DFT results

| Crystal | Case | Method | Remark | Stable charge with the Fermi level at the VBM of GaAs [e] | Stable charge with the Fermi level at the CBM of GaAs [e] |
|---|---|---|---|---|---|
| As dangling bond (backed by two Ga and one As) with S in place of the As near the interface of Al2O3 on As-terminated GaAs(001) | 1.2 Å into GaAs from its As-terminated (001) underside, which forms interface 2 with Al<sub>2</sub>O<sub>3</sub> | r²SCAN | one site in one model; shallow levels aren't counted | 0.00 | -2 |